| Formula | Case | Theory | Remark | Result |
|---|---|---|---|---|
| free-standing Hf0.5Zr0.5O2 slab (parent phase: monoclinic P21/c, orientation: (001), cation layers: 6) | 2×1 lateral cell, Hf and Zr alternating plane by plane, bare surfaces, 1 Ca on Hf sites and 1 O vacancy per 53 Å² cell, dopants in the second cation layer in from the face with the lower vacuum level before doping | one-shot HSE06 on r²SCAN+rVV10 orbitals and geometries | the same calculation in r2SCAN+rVV10 missed its lab check | energy change on moving Ca from the film's middle to the site, negative if favorable -0.663 eV per Ca |
| gaseous Cr(CO)4(NCMe) | name: (acetonitrile)tetracarbonylchromium | ωB97M-V//ωB97X-D3(BJ) | - | proportion of Cr 3d character in the extra electron's orbital at the rearranged anion geometry 58 %; proportion of C 2p character in the extra electron's orbital at the rearranged anion geometry 18 %; proportion of O 2p character in the extra electron's orbital at the rearranged anion geometry 9 %; proportion of C 2s character in the extra electron's orbital at the rearranged anion geometry 5 %; proportion of N 2p character in the extra electron's orbital at the rearranged anion geometry 4 %; spatial extent (rms radius) of the excess-electron orbital in the anion at its rearranged geometry 1.6 angstrom |